Simulation summary

Compound; Symmetry; System; Method; Remark; Result
monoclinic ZrO₂; #14; nickel-on-zirconium substitution, charge +2, spin 1, about C1 symmetry, nucleus: Ni with 6 O at 1.84 to 2.00 Å, part of the defect, 1.92 Å from the atom with the most spin; hybrid DFT (HSE06); a lower, rearranged state exists; "Voronoi spin population of the atom -0.050 electrons; s-orbital spin population in the atom's PAW sphere -0.003 electrons; Np↑ − Np↓ in the atom's PAW sphere -0.006 electrons; d contribution to the site's PAW-sphere spin magnetisation -0.041 electrons"
amorphous Al₂O₃ with a surface OH density of 7.2 nm⁻²; -; "N atom (in a molecule with no bond to the surface; bonded to 2 C and Si; accepting an H bond from O) of intact adsorbed SiMe3(NEt2), θ = 0.90 nm⁻²"; HSE06 ΔSCF on r²SCAN+rVV10 geometries; "its lab check passed, but had no case like this; one small patch, and a learned potential made the glass; the surface is metastable, as it has a lower form"; N 1s binding energy (referenced to the vacuum level of the adsorbate-free surface, calibrated to one measured line) 403.65 eV